Simulation summary

A surface Ru atom (bonded to 12 Ru; 3.0 Å below the surface's top heavy atom; one of 8 alike) of pristine ruthenium (10-10) substrate was studied in PBEsol ΔSCF on r2SCAN+rVV10 geometries, where its binding energy of the Ru 3d5/2 photoemission line (zero at the Fermi level, calibrated using one measured line) equals 280.07 eV and its Ru 3d5/2 binding energy shift relative to the substrate peak equals 0.08 eV.